Calculated properties

crystal  space group  case  method  remark  net spin magnetization integrated over the cell [μB]  largest local magnetic moment (spin contribution) [μB]
alpha-AlF₃  -  neutral F self-interstitial (Fᵢ), calculated in a cell of 32 atoms  LDA  -  1  0.562
MoSSe  P-6m2  In on the Mo site (In_Mo) (next to 6 Se), 1/8 substitution  PBE+D3(BJ)  doubtful  0.479  0.097
BaScO2I  C2/c  S substituting for I, 1 in 6  r2SCAN  -  1  0.782
W4Se7Te  P3m1  neutral W vacancy (site 1 of 4), 36-atom cell  rev-vdW-DF2  doubtful  0.312  0.087
GeSi₅N₈  I-4  Bi on the Si site (Bi_Si) (site 2 of 2), 1/20 substitution  PBE  -  1  0.129
CuAlCl4  P-42c  Sn substituting for Al, 1 in 4  PBEsol  -  0.938  0.141
BaSrF4  R-3m  neutral F vacancy (4-fold site), 24-atom cell  PBE  -  1  0.030
MgCdAl4O8  F-43m  neutral Mg-on-Al antisite, 28-atom cell  r2SCAN  -  0.999  0.157
pyrite FeS2  Pa-3  neutral Fe-on-S antisite, 24-atom cell  PBE  -  2  1.910
Cr₃AlO₄Cl₄  -  neutral vacant Cr site (Va_Cr) (6-fold site) in a sheet, calculated in a cell of 24 atoms  LDA  -  12  2.386
K2ClBr  R-3m  Se substituting for Cl, 25% Se  LDA  -  1  0.473
wurtzite ZnS  P63mc  P substituting for S, 12.5% P  PBEsol  doubtful  0.005  0.001